DFT results

## Cd₂GeAs₄ (space group Pnma, #62), Ga dopant on a Ge site (GaGe), 1 in 4
SevenNet-l3i5 (machine-learned potential) results
substitutional energy: -0.26 eV

## YCoC (space group P4₂/mmc, #131), B dopant on a C site (BC), 1 in 8
r²SCAN results
substitutional energy: 0.82 eV

## PtSeTe (space group C2/m), Sb substituting for Te, 1 in 12
HSE results
remark: doubtful: it includes the strain energy of another functional's geometry
substitutional energy: -0.11 eV

## L12 Ni₃Ge, Ga dopant on a Ge site (GaGe), 1 in 8
r²SCAN results
substitutional energy: -0.12 eV

## Ta₄Ir (space group I4/m, #87), Cu dopant on an Ir site (CuIr), 1 in 5
r²SCAN results
substitutional energy: 2.20 eV

## Mo2SSeTe2 (space group P1), Sb substituting for Se, 1 in 6
rVV10 results
substitutional energy: 1.73 eV

## rhombohedral Al4C3 (space group R-3m), Ir substituting for Al (4-fold site), 1 in 36
LDA results
remark: doubtful: it includes the strain energy of another functional's geometry
substitutional energy: 3.97 eV

## Ga₅N₂PAs₂ (space group R3m, #160), Si dopant on an As site (SiAs) (site 2 of 2), 1 in 8
r²SCAN results
remark: doubtful
substitutional energy: 1.13 eV

## PtNi7Ge5Si3 (space group Pm), Mn substituting for Ni (site 2 of 7), 1 in 14
vdW-DF2 results
remark: doubtful: it includes the strain energy of another functional's geometry
substitutional energy: 0.27 eV

## 2H-TaSe2 (space group P63/mmc), Cu substituting for Ta, 1 in 8
PET-OMat-S (machine-learned potential) results
remark: doubtful: it includes the strain energy of another functional's geometry
substitutional energy: 2.99 eV

## CuAl2-type FeGe₂, Pb dopant on a Ge site (PbGe), 1 in 16
LDA results
remark: doubtful: it includes the strain energy of another functional's geometry
substitutional energy: 1.56 eV

## CoGa2 (space group P21/m), Cd substituting for Ga (11-fold site), 1 in 24
r²SCAN results
substitutional energy: 0.91 eV